HSE06 gives a (001) slab of tetragonal Sn₆Ru₄Y (I-42m) (thickness t = 14.7 Å) (remark: doubtful: it includes the strain energy of another functional's geometry) a surface energy per unit area of 1.60 J/m². HSEsol predicts that a (10-10) slab of rhombohedral Ga₃Rh₄Sc (R-3m) (thickness t = 5.0 Å) (remark: doubtful: it includes the strain energy of another functional's geometry) has a surface energy per unit area of 2.16 J/m².